Q: What does PBEsol+DMFT give for cubic Ru2SiZr [Fm-3m, #225]?
A: The maximum dynamically screened moment of a d shell in the paramagnetic state is 0.000 μ_B and the max. d-shell μ_inst is 1.435 μ_B.